First-principles data

an O dangling bond (backed by one Ge) near the interface of GeO2 on Ge(001), 5.0 Å into the amorphous GeO2 from interface 2 / r²SCAN (remark: one site in one model; shallow levels aren't counted) / stable charge across the gap of Ge: -1 e